{"formula": "Al₄CoRh₂", "sg": "P4/mmm", "case": "neutral Ar interstitial defect, 28-atom supercell, elemental reference states", "xc": "DFT-r2SCAN", "defect formation energy [eV]": 5.57}